Calculated properties

Compound & Space group & Method & Remark & Result \\
\hline
Li3AmSb2 & P-3m1 & DFT-r2SCAN & - & magnitude of the Am spin magnetic moment with spin-orbit coupling 6.16 μ_B \\
intermetallic TiPt$_{3}$Cu$_{2}$ & Cmmm, orthorhombic & DFT-r2SCAN & - & interband ε$_{2}$ at 0.5 eV 25; interband ε$_{2}$ at 0.75 eV 23; interband ε$_{2}$ at 1 eV 39; interband ε$_{2}$ at 1.25 eV 34; interband ε$_{2}$ at 1.5 eV 34; interband ε$_{2}$ at 2 eV 29 \\
BaSr$_{2}$SnSe$_{4}$ (barium strontium tin selenide) & Imma, orthorhombic & r²SCAN+rVV10 & - & average Ba Bader charge 1.42 e; average Sr Bader charge 1.50 e; average Sn Bader charge 0.95 e; average Se Bader charge -1.34 e \\
NiNpSn2O8 & Cmmm & r²SCAN+U & - & E_above_hull 47 meV atom⁻¹; mass per unit volume 7.37 g/cc \\
rubidium hexachloroantimonate(V) & C2/c, monoclinic & DFT-r2SCAN & - & r2SCAN band gap before spin-orbit correction 2.52 eV \\
LiAc$_{2}$RhO$_{6}$ (lithium actinium rhodium oxide) & C2/m, monoclinic & DFT-r2SCAN & - & avg. Bader vol. (Li) 2.7 Å3; avg. Bader vol. (Rh) 9.6 Å3; avg. Bader vol. (Ac) 20.0 Å3; avg. Bader vol. (O) 12.1 Å3 \\
intermetallic SrPt$_{2}$GaSn & P2$_{1}$/m, monoclinic & DFT-r2SCAN & elastically unstable & mass per unit volume 10.2 g/cc \\
IrAgGa4 & Cmmm & DFT-r2SCAN & - & interband ε$_{2}$ at 0.5 eV 24; interband ε$_{2}$ at 0.75 eV 22; interband ε$_{2}$ at 1 eV 26; interband ε$_{2}$ at 1.25 eV 24; interband ε$_{2}$ at 1.5 eV 21; interband ε$_{2}$ at 2 eV 18 \\
Li$_{4}$Sc$_{3}$TaS$_{8}$ (lithium scandium tantalum sulfide) & R$\bar{3}$m, rhombohedral & DFT-r2SCAN & - & first-neighbor distance r(Ta–S) 2.53 Å; first-neighbor distance r(Sc–S) 2.57 Å; first-neighbor distance r(Li–S) 2.61 Å \\
Ba9Nb10O30 & P-1 & DFT-r2SCAN & - & 45 component of the elastic stiffness tensor in Voigt notation 0.2 GPa; 46 component of the elastic stiffness tensor in Voigt notation 0.1 GPa; 56 component of the elastic stiffness tensor in Voigt notation -0.1 GPa \\
NaAgTcCl$_{6}$ (sodium silver technetium chloride) & P$\bar{3}$1c, trigonal & DFT-r2SCAN & - & total magnetic moment per atom 0.0 μB per atom \\
SrNi$_{5}$Sb$_{3}$ (strontium nickel antimonide) & Cmcm, orthorhombic & DFT-r2SCAN & - & avg. Bader vol. (Sr) 19.3 Å3; avg. Bader vol. (Ni) 14.1 Å3; avg. Bader vol. (Sb) 23.3 Å3 \\
intermetallic Y$_{4}$AuGa$_{12}$ & Im$\bar{3}$m, cubic & DFT-r2SCAN & - & g(E$_{F}$) 0.30 per eV per atom \\
intermetallic GdMn$_{12}$ & Imm2, orthorhombic & DFT-r2SCAN & - & perceptual lightness L* 74; a* (CIELAB colour) 2; yellowness (b*) 0.00; CIELAB chroma C* 2 \\
AlCrMoO6 & P42nm & DFT-HSE06 & - & magnitude of the largest Cr magnetic moment within atomic spheres 2.40 μ_B \\
apatite-type calcium fluorovanadate & - & DFT-r2SCAN & - & ab-plane hole mass 14 mₑ; effective hole mass along the crystallographic c axis 10 mₑ \\